Simulation summary

PBEsol on HSE06 geometries predicts that Sc on Al's site next to interstitial H in wurtzite AlN [P63mc] (charge 0, spin 1/2, about Cs symmetry, nucleus: Al with 4 N at 1.87 to 1.89 Å, 3.98 Å from the atom with the most spin) (remark: this charge is never the stable one; the isotropic part lacks core polarization) has an isotropic ²⁷Al hyperfine coupling a of 28.0 MHz and an axial ²⁷Al hyperfine coupling b (A∥ = a + 2b) of 2.64 MHz. HSE06 gives Ge on Al's site next to Hf on Al's site in α-Al2O3 [R-3c] (charge -1, spin 1/2, about C3 symmetry, nucleus: Al with 6 O at 1.86 to 1.99 Å, 3.33 Å from the atom with the most spin) (remark: the isotropic part lacks core polarization) an isotropic ²⁷Al hyperfine coupling a of -4.02 MHz and an axial ²⁷Al hyperfine coupling b (A∥ = a + 2b) of 0.98 MHz.